{"compound": "ScZrSi", "space_group": "P4/nmm", "system": "neutral Sc-on-Zr antisite, 24-atom cell, from the pure elements", "method": "DFT (r2SCAN)", "formation energy [eV]": 0.0}
{"compound": "W2SiN", "space_group": "P2", "method": "hybrid DFT (HSE06)", "density of states within about 0.4 eV of the Fermi level [states/eV per atom]": 0.281}
{"compound": "(010)-oriented Zn6MnMg surface", "space_group": "No. 38", "system": "12.4 Å thick layer", "method": "hybrid DFT (HSE06)", "remark": "doubtful", "work function [eV]": 3.8}
{"compound": "Cu5Ge", "space_group": "No. 155", "system": "Ga(Ge), substituted fraction x = 1/4", "method": "revTPSS", "density of states within about 0.4 eV of the Fermi level [states/eV per atom]": 0.281}